Relaxed structures from a DFT study of these cases:
- an O vacancy with added 2 F near the interface of SiO2 on Si(001) (model 3)
- an O vacancy near the interface of SiO2 on Si(001) (model 3)

They can include metastable forms and reference structures, such as a clean host or a free molecule. Learned potentials proposed many of the starting structures, and made any amorphous part.

A periodic cell (F2H6O68Si133), relaxed in r2SCAN:
209
Lattice="10.8886 0 0 0 10.8886 0 0.5359 0.1607 30.0152" pbc="T T T"
O 2.808 8.207 0.142
O 8.317 2.722 0.235
Si 4.402 4.103 0.632
Si 1.651 7.112 0.584
Si 3.926 9.326 0.627
Si 1.293 1.294 0.699
Si 7.255 1.57 0.76
Si 9.428 3.793 0.824
Si 7.455 7.394 0.768
Si 9.147 9.108 0.752
Si 2.822 5.427 1.827
Si 5.582 8.232 1.939
Si 2.841 0.061 1.965
Si 8.331 5.54 1.967
Si 0.104 8.224 1.965
Si 5.692 2.784 2.051
Si 8.314 10.866 2.091
Si 0.054 2.639 2.156
Si 4.225 6.784 3.248
Si 4.243 1.413 3.324
Si 1.499 4.114 3.307
Si 1.467 9.597 3.337
Si 6.995 4.186 3.393
Si 9.727 6.814 3.373
Si 6.852 9.593 3.401
Si 9.645 1.295 3.51
Si 2.872 8.191 4.623
Si 2.883 2.784 4.68
Si 0.187 5.469 4.728
Si 5.573 5.501 4.708
Si 8.3 8.204 4.682
Si 5.556 0.079 4.759
Si 8.317 2.774 4.752
Si 0.168 10.885 4.808
Si 1.534 1.425 6.071
Si 6.942 1.433 6.104
Si 4.236 4.139 6.078
Si 9.708 4.116 6.09
Si 1.541 6.863 6.055
Si 6.946 6.858 6.063
Si 9.653 9.536 6.102
Si 4.196 9.559 6.051
Si 2.875 0.059 7.422
Si 8.32 0.059 7.445
Si 0.183 2.768 7.449
Si 2.895 5.525 7.438
Si 8.324 5.492 7.409
Si 0.159 8.197 7.433
Si 5.589 8.232 7.417
Si 5.603 2.797 7.455
Si 4.241 1.423 8.782
Si 9.703 1.412 8.81
Si 6.995 4.145 8.809
Si 1.542 4.15 8.788
Si 9.681 6.838 8.779
Si 4.251 6.893 8.82
Si 1.502 9.604 8.778
Si 6.941 9.589 8.788
Si 5.597 0.082 10.143
Si 2.92 2.81 10.144
Si 11.045 5.486 10.131
Si 8.317 8.215 10.117
Si 11.056 0.054 10.179
Si 8.372 2.788 10.182
Si 5.643 5.523 10.151
Si 2.877 8.299 10.156
Si 1.493 6.896 11.44
Si 6.976 1.417 11.499
Si 1.561 1.455 11.491
Si 4.307 4.161 11.513
Si 6.995 6.873 11.53
Si 9.655 9.559 11.495
Si 4.229 9.678 11.55
Si 9.75 4.142 11.568
Si 2.918 5.601 12.751
Si 10.984 8.168 12.841
Si 5.605 8.27 12.827
Si 2.912 0.216 12.944
Si 0.269 2.782 12.913
Si 5.698 2.811 12.891
Si 8.369 5.508 12.908
Si 8.29 10.905 12.853
Si 9.68 1.388 14.14
Si 1.456 9.612 14.054
Si 1.701 4.241 14.183
Si 4.244 6.936 14.165
Si 7.046 4.167 14.307
Si 9.678 6.832 14.343
Si 6.911 9.568 14.261
Si 4.321 1.616 14.369
Si 2.817 8.36 15.418
Si 3.587 3.629 15.523
Si 5.411 5.387 15.527
Si 10.932 10.792 15.458
Si 5.598 0.099 15.65
Si 8.473 2.748 15.617
Si 0.277 5.434 15.587
Si 8.137 8.088 15.674
O 1.14 0.861 16.252
Si 1.703 6.846 16.792
Si 7.295 1.161 16.917
Si 10.299 3.66 16.866
Si 4.031 9.705 16.877
Si 9.345 9.683 16.909
Si 6.654 6.889 17.186
F 3.117 6.211 17.258
O 8.32 10.866 17.382
Si 0.889 1.883 17.481
H 3.135 10.617 17.631
Si 3.262 3.476 17.825
O 2.382 2.131 18.113
H 9.85 4.098 18.203
O 0.941 7.279 18.158
O 6.77 1.852 18.297
O 4.803 3.575 18.314
O 9.856 8.983 18.302
Si 5.278 8.442 18.371
O 10.878 1.085 18.572
F 2.43 4.5 18.721
O 7.38 4.348 18.874
O 9.396 6.395 18.855
Si 10.464 7.625 18.95
Si 6.234 3.202 18.984
Si 7.832 5.919 19.08
O 5.953 9.653 19.293
O 4.583 7.443 19.488
Si 10.785 1.069 20.182
O 5.887 2.928 20.522
O 10.877 7.958 20.477
O 9.215 1.031 20.603
O 0.642 2.39 20.716
O 7.637 6.196 20.689
O 0.592 10.591 20.724
O 4.63 0.645 20.831
Si 5.588 10.231 20.776
O 3.251 2.83 21.063
Si 4.425 7.529 21.104
Si 4.7 2.185 21.334
Si 10.851 9.273 21.426
O 1.498 4.761 21.504
O 2.911 7.092 21.467
O 6.96 10.677 21.483
Si 1.749 3.147 21.613
O 4.789 9.048 21.555
Si 8.51 10.984 21.73
O 9.294 9.571 21.774
O 5.418 6.538 21.898
Si 6.92 6.005 22.14
Si 2.251 5.91 22.355
O 6.914 4.457 22.64
O 0.785 9.002 22.782
O 5.166 2.392 22.874
O 8.682 0.868 23.127
O 1.538 2.586 23.112
O 3.45 5.144 23.126
O 7.599 6.881 23.331
O 1.293 6.542 23.489
Si 6.166 3.42 23.646
H 1.962 3.035 23.851
Si 0.603 7.922 23.968
O 9.935 7.635 24.184
O 7.201 2.531 24.508
Si 8.053 1.158 24.572
O 5.312 4.305 24.699
Si 3.892 5.059 24.666
Si 8.494 7.141 24.658
O 7.122 10.774 24.98
O 2.718 4.155 25.331
O 4.017 6.527 25.319
O 1.231 8.481 25.332
O 8.652 5.751 25.494
O 9.294 1.38 25.585
O 7.894 8.305 25.627
O 5.384 8.798 25.748
H 2.745 10.472 25.736
Si 6.84 9.499 25.944
O 0.736 2.663 26.199
Si 4.493 7.614 26.425
Si 2.071 9.356 26.406
Si 2.023 3.532 26.645
Si 10.133 2.211 26.682
O 9.324 3.586 26.999
Si 8.946 5.167 26.977
O 3.183 8.339 27.048
O 3.119 2.583 27.357
O 5.297 4.122 27.428
O 5.361 6.799 27.534
O 1.075 9.96 27.533
O 6.923 10.108 27.454
O 1.642 4.763 27.611
O 10.186 6.012 27.632
O 5.393 1.42 27.726
O 7.598 5.369 27.841
O 10.341 1.19 27.929
Si 4.579 2.786 28.02
Si 6.012 5.425 28.102
Si 6.16 0.204 28.492
Si 0.567 5.536 28.535
Si 11.027 10.756 28.584
O 9.923 9.729 29.188
O 1.354 6.745 29.27
H 7.708 7.316 29.348
O 5.083 10.195 29.302
O 7.222 0.91 29.48
O 4.435 3.079 29.61
O 10.881 4.474 29.598
H 2.331 2.394 29.709
O 5.76 5.346 29.707
O 0.985 0.314 29.886

A periodic cell (F2H6O68Si133), relaxed in r2SCAN:
209
Lattice="10.8886 0 0 0 10.8886 0 0.5359 0.1607 30.0152" pbc="T T T"
O 8.325 2.702 0.241
O 2.818 8.19 0.151
Si 4.402 4.1 0.626
Si 1.665 7.096 0.603
Si 3.935 9.314 0.628
Si 1.292 1.284 0.712
Si 9.146 9.097 0.741
Si 7.254 1.56 0.769
Si 9.44 3.773 0.826
Si 7.455 7.378 0.764
Si 2.826 5.407 1.847
Si 5.582 8.21 1.943
Si 2.835 0.034 1.97
Si 8.327 5.518 1.96
Si 0.097 8.204 1.965
Si 5.679 2.767 2.051
Si 8.305 10.843 2.094
Si 0.049 2.617 2.173
Si 4.232 1.385 3.329
Si 1.494 4.086 3.322
Si 4.226 6.762 3.263
Si 1.459 9.567 3.344
Si 6.987 4.164 3.393
Si 9.717 6.789 3.372
Si 6.846 9.566 3.41
Si 9.635 1.266 3.518
Si 2.856 8.155 4.635
Si 2.862 2.739 4.695
Si 0.165 5.435 4.734
Si 5.564 5.468 4.722
Si 8.285 8.165 4.691
Si 5.537 0.043 4.767
Si 8.296 2.74 4.758
Si 0.151 10.847 4.816
Si 1.509 1.376 6.094
Si 6.92 1.396 6.113
Si 4.216 4.095 6.079
Si 9.684 4.078 6.099
Si 1.519 6.82 6.064
Si 6.935 6.823 6.084
Si 4.177 9.52 6.064
Si 9.637 9.494 6.111
Si 8.301 5.443 7.434
Si 2.861 5.463 7.439
Si 0.135 8.148 7.445
Si 5.562 8.188 7.437
Si 2.845 10.888 7.448
Si 8.293 10.898 7.448
Si 0.142 2.719 7.465
Si 5.569 2.75 7.465
Si 4.206 1.375 8.798
Si 9.655 1.361 8.827
Si 1.51 4.087 8.802
Si 6.95 4.098 8.825
Si 4.213 6.824 8.815
Si 9.668 6.787 8.802
Si 1.476 9.532 8.811
Si 6.915 9.554 8.806
Si 8.282 8.158 10.123
Si 2.874 2.741 10.171
Si 8.294 2.721 10.201
Si 11.029 5.422 10.157
Si 5.579 5.46 10.169
Si 2.849 8.192 10.181
Si 5.56 10.931 10.165
Si 11.02 10.891 10.186
Si 1.523 1.376 11.526
Si 9.691 4.072 11.547
Si 1.504 6.774 11.512
Si 6.931 6.825 11.522
Si 9.616 9.51 11.49
Si 4.208 9.588 11.536
Si 6.88 1.398 11.572
Si 4.248 4.091 11.551
Si 10.958 8.099 12.805
Si 8.22 10.845 12.841
Si 2.886 0.073 12.937
Si 11.08 2.719 12.904
Si 8.272 5.42 12.856
Si 2.91 5.462 12.898
Si 5.583 8.23 12.862
Si 5.556 2.774 13.014
Si 9.604 1.319 14.105
Si 1.453 9.474 14.061
Si 9.584 6.782 14.212
Si 4.263 6.889 14.241
Si 1.591 4.09 14.273
Si 6.887 9.546 14.313
Si 4.199 1.432 14.444
Si 6.967 4.162 14.358
Si 10.932 10.742 15.367
Si 10.97 5.412 15.48
Si 2.811 8.251 15.488
Si 8.353 2.659 15.574
Si 8.268 8.13 15.619
Si 5.749 5.758 15.685
Si 5.599 10.943 15.765
Si 3.06 3.012 15.863
O 1.085 0.877 16.119
Si 1.54 6.724 16.709
Si 10.108 3.659 16.757
Si 9.494 9.64 16.845
Si 4.02 9.625 16.927
Si 7.376 1.084 17.045
Si 4.621 4.305 17.013
F 2.625 5.604 17.092
Si 0.797 2.007 17.246
O 2.303 2.623 17.316
Si 6.952 7.079 17.277
O 8.419 10.758 17.315
O 5.827 3.278 17.457
H 3.117 10.524 17.701
H 9.779 4.082 18.128
O 1.055 7.242 18.164
O 9.995 8.967 18.253
Si 5.419 8.501 18.388
O 11.126 1.215 18.541
F 4.272 4.822 18.495
O 7.314 1.71 18.574
Si 6.657 3.163 18.85
O 7.718 4.381 19.022
O 9.597 6.416 19.009
Si 10.628 7.67 18.985
Si 8.028 5.977 19.166
O 6.057 9.776 19.235
O 4.777 7.511 19.534
Si 10.9 1.229 20.139
O 5.743 3.152 20.161
O 11.1 8.11 20.465
O 4.7 0.784 20.646
O 9.33 1.165 20.553
O 0.652 2.604 20.657
O 7.7 6.357 20.722
Si 5.677 10.388 20.695
O 0.706 10.769 20.736
O 3.235 2.929 20.962
Si 4.716 2.34 21.102
Si 4.556 7.674 21.134
O 1.591 4.96 21.378
Si 10.956 9.429 21.393
O 7.038 10.867 21.403
Si 1.779 3.34 21.539
O 3.03 7.268 21.477
O 4.903 9.216 21.517
Si 8.603 0.204 21.643
O 9.364 9.664 21.613
O 5.507 6.703 22.002
Si 7.001 6.123 22.169
Si 2.324 6.069 22.3
O 5.264 2.514 22.619
O 6.985 4.552 22.589
O 0.795 9.177 22.805
O 1.529 2.82 23.046
O 8.788 0.872 23.095
O 3.466 5.238 23.093
O 1.336 6.687 23.414
O 7.71 6.95 23.369
Si 6.208 3.47 23.524
H 1.971 3.239 23.792
Si 0.665 8.052 23.956
O 10.018 7.737 24.251
O 7.21 2.53 24.373
Si 8.088 1.178 24.507
O 5.319 4.287 24.606
Si 3.923 5.088 24.625
Si 8.584 7.206 24.705
O 7.163 10.792 24.938
O 2.739 4.195 25.295
O 4.08 6.532 25.319
O 1.355 8.583 25.299
O 8.73 5.802 25.519
O 9.291 1.432 25.556
O 7.956 8.352 25.674
O 5.435 8.807 25.724
Si 6.877 9.536 25.93
H 2.842 10.558 25.854
O 0.757 2.675 26.151
Si 4.548 7.629 26.418
Si 2.15 9.406 26.44
Si 2.036 3.553 26.601
Si 10.157 2.226 26.654
O 9.37 3.607 27.001
Si 8.98 5.184 26.996
O 3.246 8.356 27.055
O 3.129 2.606 27.319
O 5.308 4.137 27.407
O 6.928 10.154 27.434
O 5.408 6.816 27.535
O 1.636 4.768 27.581
O 1.11 9.945 27.561
O 5.384 1.431 27.73
O 10.195 6.029 27.692
O 7.615 5.355 27.837
O 10.369 1.183 27.884
Si 4.578 2.806 28.001
Si 6.031 5.429 28.099
Si 6.155 0.217 28.491
Si 0.588 5.519 28.552
Si 11.036 10.756 28.577
O 9.922 9.735 29.18
O 1.39 6.715 29.286
H 7.699 7.306 29.346
O 5.092 10.188 29.302
O 7.216 0.915 29.483
O 4.419 3.101 29.588
O 10.916 4.44 29.609
H 2.347 2.383 29.73
O 5.769 5.341 29.704
O 0.966 0.325 29.891

A periodic cell (F2H6O68Si133, charge +2), relaxed in r2SCAN:
209
Lattice="10.8886 0 0 0 10.8886 0 0.5359 0.1607 30.0152" pbc="T T T"
O 2.825 8.195 0.142
O 8.334 2.712 0.231
Si 4.402 4.109 0.616
Si 1.667 7.106 0.584
Si 3.941 9.319 0.611
Si 1.296 1.284 0.697
Si 7.461 7.379 0.745
Si 9.146 9.099 0.725
Si 7.262 1.571 0.751
Si 9.45 3.781 0.809
Si 2.827 5.416 1.829
Si 8.337 5.524 1.944
Si 0.102 8.214 1.947
Si 5.59 8.212 1.921
Si 2.845 0.04 1.952
Si 5.688 2.777 2.034
Si 8.313 10.85 2.074
Si 0.062 2.627 2.155
Si 4.234 6.766 3.238
Si 4.245 1.389 3.304
Si 1.503 4.093 3.301
Si 1.47 9.574 3.323
Si 6.997 4.17 3.373
Si 9.73 6.794 3.352
Si 6.856 9.569 3.384
Si 9.647 1.271 3.492
Si 2.868 8.159 4.607
Si 5.55 0.045 4.738
Si 2.875 2.742 4.663
Si 8.309 2.744 4.729
Si 0.178 5.44 4.712
Si 5.574 5.475 4.697
Si 8.297 8.172 4.662
Si 0.162 10.854 4.793
Si 4.227 4.095 6.046
Si 1.537 6.822 6.037
Si 4.194 9.521 6.032
Si 1.525 1.383 6.064
Si 6.935 1.396 6.079
Si 9.696 4.082 6.069
Si 6.95 6.828 6.054
Si 9.649 9.498 6.082
Si 0.16 2.727 7.431
Si 5.582 2.75 7.422
Si 8.318 5.449 7.402
Si 2.879 5.46 7.412
Si 0.148 8.149 7.409
Si 5.581 8.191 7.404
Si 2.861 10.888 7.408
Si 8.308 10.905 7.418
Si 4.221 1.376 8.75
Si 9.68 1.365 8.79
Si 1.515 4.098 8.777
Si 6.963 4.095 8.777
Si 4.245 6.815 8.779
Si 9.686 6.791 8.771
Si 1.496 9.528 8.766
Si 6.937 9.553 8.773
Si 2.884 2.736 10.119
Si 8.322 2.741 10.148
Si 11.042 5.439 10.145
Si 5.618 5.457 10.139
Si 2.86 8.17 10.125
Si 8.309 8.162 10.093
Si 5.573 10.934 10.117
Si 11.04 10.881 10.139
Si 1.534 1.372 11.472
Si 6.929 1.387 11.495
Si 4.242 4.098 11.485
Si 9.688 4.096 11.525
Si 1.52 6.795 11.503
Si 6.985 6.812 11.498
Si 9.655 9.506 11.459
Si 4.231 9.553 11.458
Si 11.046 2.685 12.834
Si 10.992 8.127 12.823
Si 5.611 8.21 12.792
Si 8.258 10.844 12.786
Si 5.615 2.814 12.899
Si 2.931 5.465 12.869
Si 8.34 5.471 12.909
Si 2.854 10.881 12.851
Si 4.491 1.144 14.087
Si 9.611 1.313 14.08
Si 1.44 9.492 14.146
Si 1.515 4.099 14.166
Si 4.293 6.894 14.192
Si 6.985 9.461 14.215
Si 6.963 4.182 14.324
Si 9.688 6.832 14.316
Si 10.942 10.838 15.449
F 3.612 1.955 15.533
Si 8.348 2.697 15.491
Si 2.871 8.239 15.491
Si 11.076 5.392 15.593
Si 5.702 10.806 15.644
Si 5.823 5.838 15.655
Si 8.337 8.216 15.678
Si 2.734 3.338 16.006
O 1.065 1.052 16.156
Si 9.98 3.712 16.795
Si 1.661 6.756 16.822
Si 7.278 1.188 16.914
Si 4.326 4.726 16.916
Si 4.05 9.667 16.89
Si 9.441 9.821 16.953
Si 0.646 2.091 17.34
Si 6.96 7.182 17.297
O 2.071 2.918 17.441
O 8.366 10.97 17.449
H 3.142 10.658 17.532
F 3.08 5.838 17.562
H 9.578 4.16 18.132
O 6.691 2.057 18.163
O 4.981 4.078 18.222
O 1.042 7.297 18.196
O 9.965 9.046 18.296
Si 5.397 8.577 18.42
O 11.076 1.199 18.587
Si 6.302 3.423 18.939
O 7.526 4.487 18.945
O 9.562 6.467 18.976
Si 10.588 7.729 19.02
Si 7.987 6.045 19.191
O 5.992 9.851 19.271
O 4.751 7.528 19.507
Si 10.866 1.237 20.201
O 5.832 3.086 20.413
O 11.053 8.142 20.496
O 9.282 1.177 20.56
O 0.652 2.612 20.664
O 4.643 0.776 20.794
O 7.733 6.341 20.765
Si 5.638 10.397 20.777
O 0.678 10.784 20.786
O 3.241 2.954 21.013
Si 4.537 7.647 21.133
Si 4.691 2.324 21.28
O 1.576 4.96 21.395
O 3.011 7.242 21.448
O 7.017 10.871 21.434
O 4.9 9.174 21.543
Si 10.931 9.448 21.462
Si 1.767 3.344 21.579
Si 8.575 0.238 21.697
O 9.345 9.701 21.683
O 5.494 6.64 21.935
Si 6.989 6.096 22.206
Si 2.315 6.065 22.325
O 6.972 4.53 22.63
O 5.193 2.512 22.8
O 0.799 9.177 22.845
O 8.752 0.96 23.111
O 1.503 2.811 23.071
O 3.468 5.245 23.106
O 1.336 6.692 23.43
O 7.646 6.959 23.396
Si 6.197 3.494 23.628
H 1.94 3.213 23.832
Si 0.642 8.04 23.991
O 9.984 7.717 24.2
O 7.201 2.563 24.475
Si 8.077 1.203 24.556
O 5.333 4.379 24.667
Si 3.903 5.119 24.654
Si 8.562 7.207 24.716
O 7.163 10.796 24.93
O 2.733 4.189 25.29
O 4.015 6.575 25.326
O 1.293 8.549 25.355
O 8.718 5.801 25.517
O 9.296 1.419 25.587
O 7.962 8.364 25.682
O 5.436 8.812 25.715
H 2.786 10.552 25.78
Si 6.875 9.543 25.931
O 0.748 2.685 26.159
Si 4.531 7.656 26.424
Si 2.126 9.421 26.439
Si 2.03 3.56 26.607
Si 10.155 2.238 26.678
O 9.357 3.614 27.009
Si 8.968 5.191 27
O 3.247 8.406 27.065
O 3.119 2.613 27.326
O 5.293 4.147 27.413
O 6.929 10.166 27.429
O 5.39 6.826 27.527
O 1.637 4.79 27.569
O 1.117 9.988 27.57
O 5.381 1.443 27.724
O 10.184 6.039 27.689
O 7.602 5.371 27.835
O 10.37 1.213 27.921
Si 4.571 2.812 28.002
Si 6.017 5.442 28.093
Si 6.155 0.23 28.482
Si 0.586 5.536 28.538
Si 11.03 10.772 28.588
O 9.916 9.736 29.167
O 1.385 6.735 29.273
H 7.707 7.303 29.329
O 5.096 10.198 29.294
O 7.219 0.926 29.474
O 4.415 3.101 29.594
O 10.929 4.453 29.601
H 2.339 2.362 29.691
O 5.76 5.357 29.701
O 0.943 0.313 29.926

A periodic cell (F2H6O68Si133, charge +1, net moment 1 μB), relaxed in r2SCAN:
209
Lattice="10.8886 0 0 0 10.8886 0 0.5359 0.1607 30.0152" pbc="T T T"
O 2.811 8.206 0.141
O 8.327 2.716 0.236
Si 4.408 4.098 0.609
Si 1.654 7.11 0.563
Si 3.933 9.325 0.61
Si 1.294 1.286 0.675
Si 7.261 1.564 0.741
Si 7.456 7.385 0.749
Si 9.146 9.102 0.73
Si 9.439 3.791 0.81
Si 2.83 5.425 1.821
Si 5.589 8.226 1.93
Si 2.845 0.06 1.955
Si 5.694 2.78 2.042
Si 8.333 5.536 1.961
Si 0.104 8.223 1.956
Si 0.07 2.636 2.146
Si 8.322 10.86 2.085
Si 4.229 6.782 3.234
Si 4.248 1.408 3.311
Si 1.507 4.113 3.295
Si 1.472 9.594 3.319
Si 6.997 4.181 3.378
Si 9.731 6.812 3.361
Si 6.858 9.588 3.39
Si 9.652 1.296 3.49
Si 2.877 8.189 4.621
Si 2.889 2.78 4.677
Si 8.321 2.772 4.749
Si 0.193 5.466 4.724
Si 5.578 5.501 4.705
Si 8.305 8.199 4.682
Si 5.561 0.075 4.754
Si 0.173 10.881 4.803
Si 1.546 6.859 6.047
Si 4.203 9.556 6.042
Si 1.539 1.421 6.06
Si 6.948 1.428 6.095
Si 4.242 4.137 6.067
Si 9.714 4.114 6.08
Si 6.951 6.855 6.056
Si 9.659 9.534 6.094
Si 2.881 0.056 7.423
Si 8.325 0.056 7.448
Si 0.189 2.765 7.449
Si 2.901 5.521 7.44
Si 8.331 5.488 7.411
Si 0.167 8.195 7.435
Si 5.593 8.229 7.418
Si 5.61 2.795 7.455
Si 4.247 1.422 8.776
Si 9.71 1.409 8.806
Si 1.548 4.146 8.783
Si 7.001 4.141 8.806
Si 9.687 6.837 8.775
Si 4.255 6.889 8.817
Si 1.509 9.602 8.774
Si 6.947 9.585 8.785
Si 5.603 0.08 10.146
Si 2.927 2.807 10.148
Si 11.053 5.484 10.135
Si 8.323 8.211 10.123
Si 8.379 2.784 10.187
Si 5.649 5.52 10.156
Si 2.883 8.296 10.162
Si 11.063 10.94 10.185
Si 1.499 6.893 11.441
Si 6.982 1.415 11.499
Si 1.567 1.453 11.49
Si 4.313 4.158 11.514
Si 7.001 6.87 11.533
Si 9.661 9.556 11.496
Si 9.757 4.139 11.568
Si 4.235 9.677 11.55
Si 2.924 5.598 12.758
Si 10.989 8.165 12.848
Si 5.612 8.269 12.834
Si 0.277 2.779 12.92
Si 5.705 2.809 12.897
Si 8.377 5.505 12.915
Si 8.295 10.902 12.859
Si 2.919 0.216 12.951
Si 9.685 1.386 14.141
Si 1.463 9.61 14.054
Si 1.707 4.238 14.188
Si 4.25 6.934 14.168
Si 7.055 4.163 14.311
Si 9.685 6.829 14.35
Si 6.918 9.566 14.266
Si 4.328 1.615 14.373
Si 2.821 8.357 15.423
Si 3.595 3.629 15.528
Si 5.421 5.389 15.534
Si 10.939 10.79 15.465
Si 8.482 2.744 15.625
Si 0.284 5.429 15.596
Si 5.604 0.097 15.655
Si 8.143 8.085 15.68
O 1.148 0.868 16.242
Si 1.711 6.843 16.801
Si 7.3 1.158 16.924
Si 10.307 3.655 16.875
Si 4.036 9.704 16.878
Si 9.353 9.681 16.918
Si 6.661 6.887 17.191
F 3.129 6.209 17.252
O 8.325 10.862 17.381
Si 0.9 1.877 17.485
H 3.136 10.617 17.626
Si 3.27 3.473 17.831
O 2.394 2.125 18.11
H 9.854 4.096 18.209
O 0.951 7.276 18.163
O 6.774 1.851 18.297
O 4.812 3.579 18.309
O 9.867 8.978 18.303
Si 5.283 8.442 18.375
O 10.889 1.07 18.566
F 2.429 4.499 18.712
O 7.389 4.346 18.867
O 9.405 6.392 18.85
Si 6.241 3.203 18.987
Si 10.473 7.62 18.958
Si 7.842 5.915 19.083
O 5.955 9.657 19.288
O 4.588 7.441 19.484
Si 10.793 1.063 20.179
O 5.891 2.931 20.522
O 10.883 7.955 20.483
O 9.222 1.025 20.594
O 0.65 2.389 20.7
O 7.644 6.195 20.687
O 0.602 10.587 20.724
O 4.637 0.646 20.829
Si 5.593 10.231 20.776
O 3.256 2.832 21.054
Si 4.428 7.527 21.102
Si 4.704 2.185 21.334
Si 10.86 9.272 21.431
O 1.501 4.76 21.495
O 2.914 7.091 21.461
O 4.795 9.046 21.55
O 6.968 10.673 21.478
Si 1.753 3.146 21.603
Si 8.517 10.983 21.726
O 9.304 9.571 21.778
O 5.423 6.534 21.891
Si 6.924 6.003 22.137
Si 2.255 5.907 22.347
O 6.921 4.455 22.636
O 0.794 9 22.786
O 5.168 2.393 22.874
O 8.686 0.875 23.119
O 1.538 2.58 23.1
O 3.456 5.14 23.116
O 7.6 6.882 23.326
O 1.301 6.536 23.487
Si 6.171 3.421 23.644
H 1.968 3.026 23.837
Si 0.609 7.915 23.967
O 9.942 7.627 24.18
O 7.203 2.531 24.51
Si 8.056 1.159 24.564
Si 8.5 7.138 24.65
O 5.319 4.309 24.697
Si 3.897 5.059 24.655
O 7.128 10.771 24.971
O 2.726 4.153 25.322
O 4.017 6.526 25.313
O 1.232 8.47 25.337
O 8.653 5.745 25.487
O 9.295 1.374 25.582
O 7.902 8.3 25.624
O 5.39 8.796 25.739
H 2.744 10.47 25.724
Si 6.848 9.494 25.93
O 0.74 2.659 26.189
Si 4.497 7.614 26.413
Si 2.077 9.351 26.397
Si 2.027 3.527 26.629
Si 10.136 2.208 26.671
O 9.332 3.583 27
Si 8.949 5.162 26.966
O 3.193 8.342 27.046
O 3.12 2.578 27.35
O 5.301 4.119 27.422
O 6.93 10.102 27.444
O 5.364 6.798 27.528
O 1.088 9.956 27.535
O 1.647 4.755 27.605
O 10.187 6.01 27.627
O 5.399 1.419 27.719
O 7.604 5.364 27.839
O 10.348 1.192 27.926
Si 4.58 2.783 28.004
Si 6.017 5.425 28.086
Si 6.167 0.2 28.473
Si 0.571 5.534 28.516
Si 11.03 10.753 28.569
O 9.921 9.725 29.173
O 1.359 6.743 29.257
H 7.707 7.304 29.332
O 5.091 10.195 29.295
O 7.229 0.903 29.47
O 4.433 3.074 29.6
O 10.891 4.48 29.596
H 2.329 2.378 29.677
O 5.764 5.345 29.698
O 0.971 0.301 29.892
